DFT results

Within r2SCAN+rVV10, the reaction O-Sc(C5H5)2* + H2O → O-Sc(C5H5)(OH)* + CpH (co-reactant's ligand exchange; following O-H* + ScCp3 → O-Sc(C5H5)2* + CpH; the grafted Sc is bonded to one O and one OH of the surface) on α-cristobalite SiO2(101) at a hydroxyl coverage of 4.9 nm⁻² (one OH per silanol Si) (cell area 1.63 nm²) is found to have a ZPE correction to the activation energy relative to the adsorbed state of -0.16 eV, a ZPE contribution to the barrier height measured from the separated reactants of -0.07 eV and a zero-point energy correction to the reaction energy (separated reactants to separated products) of 0.00 eV.

The reaction O-H* + O-Zr(OH)3* → (O)2Zr(OH)2* + H2O (condensation; following O-H* + ZrCl4 → O-ZrCl3* + HCl and then O-ZrCl3* + H2O → O-ZrCl2(OH)* + HCl and then O-ZrCl2(OH)* + H2O → O-ZrCl(OH)2* + HCl and then O-ZrCl(OH)2* + H2O → O-Zr(OH)3* + HCl; the grafted Zr is bonded to one O and two OH of the surface) on hydroxylated α-Al2O3(0001) surface with 15.3 nm⁻² of bridging OH (cell area 1.37 nm²) was studied in r2SCAN+rVV10, where its zero-point energy correction to the activation energy equals -0.11 eV and its ZPE change from reactants to separated products equals -0.09 eV.